DFT results

crystal & system & functional & remark & result \\
\hline
Mg-doped InAlP₂ (P-4m2, 6.25% of In sites substituted, 6.8×10²⁰ cm⁻³) & ordered alloy, periodic dopants in charge state q = 0, undoped lattice parameters from r2SCAN, w/o SOC & TASK on r2SCAN geometries & the same calculation in HSE06 missed its lab check & rigid-band optical effective mass of the undoped host along the c axis at the same hole density 0.723 m₀; optical mass for E ⊥ c in the rigid-band model of the undoped crystal at matched hole density 0.613 m₀ \\
Zn₂SnO₄ (P₄₁₂₂) with 12.5% of the Zn sites occupied by Ti (3.1×10²¹ cm⁻³) & neutral dopant in a periodic supercell, site coordinated by 6 O, undoped r2SCAN lattice parameters, without SOC & TASK on r2SCAN geometries & the same calculation in HSE06 missed its lab check; dopant states pin the Fermi level, so the carrier count is an estimate & free-carrier optical mass for light polarised along c (rigid-band host, equal electron concentration) 0.555 m₀; rigid-band optical mass m*_opt perpendicular to c of the undoped crystal at matched electron density 0.545 m₀ \\
Ge-doped α-Ga₂O₃ (space group R-3c), 1.56% Ge on the Ga sublattice, 6.5×10²⁰ cm⁻³ & periodically repeated neutral dopants, lattice constants fixed at the undoped r2SCAN values, no SOC & r²SCAN & the same calculation in HSE06 missed its lab check & free-carrier optical mass for light polarised along c (rigid-band host, equal electron concentration) 0.385 m₀; rigid-band optical mass m*_opt perpendicular to c of the undoped crystal at matched electron density 0.368 m₀ \\
α-Ga₂O₃ (R-3c) with F/(F+O) = 4.17% (2.6×10²¹ cm⁻³) & periodically repeated neutral dopants, lattice constants fixed at the undoped r2SCAN values, no SOC & LAK on r2SCAN geometries & the same calculation in HSE06 missed its lab check & free-carrier optical mass for light polarised along c (rigid-band host, equal electron concentration) 0.559 m₀; rigid-band optical mass m*_opt perpendicular to c of the undoped crystal at matched electron density 0.521 m₀ \\
R3m InGaZnO₄ with Ge substituted for 4% of the In atoms (4.9×10²⁰ cm⁻³) & crystalline, Ga and Zn in distinct layers, ordered neutral dopants, lattice constants fixed at pristine r2SCAN values, SOC neglected & r²SCAN & the same calculation in HSE06 missed its lab check & free-carrier optical mass for light polarised along c (rigid-band host, equal electron concentration) 0.355 m₀; rigid-band optical mass m*_opt perpendicular to c of the undoped crystal at matched electron density 0.354 m₀ \\
α-Ga₂O₃ (R-3c) with Ge/(Ge+Ga) = 6.25% (2.6×10²¹ cm⁻³) & periodically repeated neutral dopants, lattice constants fixed at the undoped r2SCAN values, no SOC & TASK on r2SCAN geometries & the same calculation in HSE06 missed its lab check & free-carrier optical mass for light polarised along c (rigid-band host, equal electron concentration) 0.567 m₀; rigid-band optical mass m*_opt perpendicular to c of the undoped crystal at matched electron density 0.526 m₀ \\
α-Ga2O3 (R-3c) with Ti on 3.12% of the Ga sites (1.3×10²¹ cm⁻³) & periodic array of neutral dopants, at the undoped r2SCAN lattice, site symmetry 1, no spin-orbit coupling & r²SCAN & the same calculation in HSE06 missed its lab check; another form is close in energy, and other methods may prefer it; dopant states pin the Fermi level, so the carrier count is an estimate & free-carrier optical mass for light polarised along c (rigid-band host, equal electron concentration) 0.277 m₀; rigid-band optical mass m*_opt perpendicular to c of the undoped crystal at matched electron density 0.268 m₀ \\
Cd-substituted GaAlAs₂ (P-4m2, 12.5% of the Al sublattice, dopant concentration 1.4×10²¹ cm⁻³) & ordered alloy, periodic dopants in charge state q = 0, undoped lattice parameters from r2SCAN, w/o SOC & r²SCAN & the same calculation in HSE06 missed its lab check & rigid-band optical effective mass of the undoped host along the c axis at the same hole density 0.510 m₀; optical mass for E ⊥ c in the rigid-band model of the undoped crystal at matched hole density 0.510 m₀ \\